crystal & symmetry & case & functional & remark & result & experiment \\
\hline
coesite (silicon dioxide) & - & - & sX-LDA & - & theoretical widest gap near the Fermi level 7.357 eV; theoretical gap between filled and empty levels 7.357 eV & SiO2 (α-quartz, P3121): band gap = 8.9 eV \\
BaPb$_{2}$S$_{3}$ & P$\bar{3}$m1, #164 & P dopant on a S site (next to 3 Ba and 3 Pb), 8.33% P & r2SCANh & - & theoretical widest gap near the Fermi level 1.635 eV; theoretical gap between filled and empty levels 0.000 eV & - \\
ordered In$_{0.375}$Ga$_{0.25}$Al$_{0.375}$N & Cmm2, #35 & neutral interstitial H atom, 32-atom cell & SCAN & - & theoretical widest gap near the Fermi level 1.357 eV; theoretical gap between filled and empty levels 0.000 eV & - \\
YVO$_{4}$ (yttrium orthovanadate) & Cmcm, #63 & Hf dopant on an Y site, 1 in 6 & DFT-HSE06 & - & theoretical widest gap near the Fermi level 3.901 eV; theoretical gap between filled and empty levels 0.145 eV; net spin moment of the cell 1 μB; largest spin moment on one atom 0.389 μB & undoped YVO4 (I41/amd): band gap = 3.8 eV \\
stannite copper cadmium tin selenide & - & - & DFT (LDA) & - & theoretical widest gap near the Fermi level 0.558 eV; theoretical gap between filled and empty levels 0.000 eV & band gap = 0.96 eV (tetragonal) \\
PbCd$_{2}$Te$_{3}$ & Pmn2$_{1}$, #31 & neutral Te vacancy defect (next to 3 Cd and 1 Pb), 24-atom cell & DD-RSH-CAM+SOC & - & theoretical widest gap near the Fermi level 1.141 eV; theoretical gap between filled and empty levels 1.141 eV & - \\
NaCr$_{3}$O$_{8}$ & C2/m, #12 & P dopant on an O site (site 3 of 3), 1 in 24 & DFT (LDA) & doubtful & theoretical widest gap near the Fermi level 0.537 eV; theoretical gap between filled and empty levels 0.537 eV & - \\
Na$_{2}$SrPbCl$_{6}$ & R3, #146 & neutral interstitial H atom, 40-atom cell & DFT-HSE06 & - & theoretical widest gap near the Fermi level 3.634 eV; theoretical gap between filled and empty levels 1.614 eV; net spin moment of the cell 1 μB; largest spin moment on one atom 0.353 μB & - \\
Ag3TaSe2Te2 & Cmm2 & - & LC-ωPBE & - & theoretical widest gap near the Fermi level 6.416 eV; theoretical gap between filled and empty levels 6.416 eV & - \\
Be$_{3}$ZnTe$_{4}$ & P$\bar{4}$3m, #215 & - & SOGGA & - & theoretical widest gap near the Fermi level 1.810 eV; theoretical gap between filled and empty levels 1.810 eV & - \\
TiPt$_{2}$S$_{5}$Se & P3m1, #156 & In dopant on a Pt site (site 2 of 2), 7.14% In & r2SCAN+D3(BJ)-ATM & - & theoretical widest gap near the Fermi level 0.233 eV; theoretical gap between filled and empty levels 0.000 eV & - \\
GaAl$_{2}$P$_{3}$ & P3m1, #156 & B dopant on a Ga site (site 2 of 2), 1 in 8 & OFR2 & - & theoretical widest gap near the Fermi level 1.295 eV; theoretical gap between filled and empty levels 1.295 eV & - \\